First-principles data

Zr2N (space group P42/mnm), (001) surface, 6.6 Å film / r2SCAN+rVV10 (remark: doubtful: it includes the strain energy of another functional's geometry) / surface energy γ 2.58 J m⁻²
MnFeNi2 (space group Pmmm), (110)-oriented surface, 4.2 Å slab / optB88-vdW / DOS near EF (about ±0.2 eV) 0.932 states/eV per atom / spin polarisation of the electronic states near the Fermi level -64.31 % / max. atomic spin moment ms 3.874 μB
monoclinic GaAlO3, (001)-oriented surface, 22.0 Å slab / HSE06@PBE / EA 4.66 eV
InGa3B2P6 (space group P3m1), Ge dopant on a Ga site (Ge_Ga) (site 2 of 3), 1/9 substitution / DFT (PBEsol) / unit-cell edge length a 3.648 Å / unit-cell edge length c 18.67 Å / ⟨dNN⟩ (dopant site, 4-fold coordination) 2.336 Å / ΔV/V (per-atom volumes) 0.312 %
In2AlGaO6 (space group Cm) / MACE-MPA-0 (machine-learned potential) / formation enthalpy -2.15 eV/atom
CsTiBr3 (space group P63/mmc) / SCAN / max. atomic spin moment ms 1.581 μB
TlIn (space group R-3m), (11-20) surface, 10.4 Å film / revPBE / surface energy γ 0.26 J m⁻²
HfZrS4 (space group P2/m), sheet, 1 layer / DFT (PBEsol) / EA 5.35 eV
platinum diselenide, two-dimensional crystal / GFN1-xTB (tight binding) / calculated largest gap near EF 1.030 eV / calculated energy gap between occupied and unoccupied states 1.030 eV
InAlSb2 (space group P3m1), (11-20)-oriented surface, 4.5 Å slab / DFT (r2SCAN) / ionization energy 5.41 eV
Mg3MnO4 (space group C2/m), neutral antisite Mg on the Mn sublattice (Mg_Mn), 32-atom simulation cell / r2SCAN+rVV10 / net spin magnetic moment per cell 5 μB / max. atomic spin moment ms 4.152 μB
TlGaAlP3 (space group Imm2), (010)-oriented surface, 4.0 Å slab / vdW-DF-cx / EA 4.02 eV
InGaAl2N4 (space group Pm), neutral antisite Al on the Ga sublattice (Al_Ga), relative to the pure elements, supercell of 32 atoms / DFT (PBE) / energy of formation -1.93 eV
Bi2Sb2Se3Te3, two-dimensional crystal / DFT (PBEsol) / unit-cell edge length a 4.164 Å / b lattice parameter 7.220 Å / thickness between the outermost atoms 7.388 Å
PbCaZrTiO6 (space group I-4) / DFT (PBEsol) (remark: doubtful: it includes the strain energy of another functional's geometry) / ΔH_mix relative to PbCaTi2O6 (I-42m) and PbCaZr2O6 (I-42m) 4.445 meV atom⁻¹
SnSi2Ge (space group P3m1) / PET-OMat-S (machine-learned potential) / Γ-point frequency of the computational cell's topmost phonon branch 368.2 cm-1 / ΔH_mix relative to SnSi3 (P3m1) and SnGe3 (P3m1) 17.07 meV atom⁻¹